r2SCAN on HSE06 geometries run on monoclinic HfO2 (space group P21/c), interstitial Hf, charge +1, spin 1/2, about C1 symmetry, nucleus: O with 5 Hf at 2.15 to 2.47 Å and 1 O at 2.43 Å, 2.47 Å from the atom with the most spin (remark: in a test radical the isotropic part was over 25% off the all-electron value) finished: Fermi contact hyperfine coupling a_iso of ¹⁷O = -15.0 MHz, ¹⁷O dipolar hyperfine coupling T (A∥ = a_iso + 2T) = -1.41 MHz
DD-PBE0 on HSE06 geometries run on α-quartz SiO2 (space group P3221), interstitial Pt, charge +1, spin 1/2, about C2 symmetry, nucleus: O with 2 Si at 1.61 to 1.62 Å, 3.28 Å from the atom with the most spin, mean of 2 alike finished: Fermi contact hyperfine coupling a_iso of ¹⁷O = -0.77 MHz, ¹⁷O dipolar hyperfine coupling T (A∥ = a_iso + 2T) = -0.48 MHz, ¹⁷O nuclear quadrupole coupling e²Qq/h = -5.62 MHz, net unpaired spin inside the atomic Voronoi polyhedron = 0.002 electrons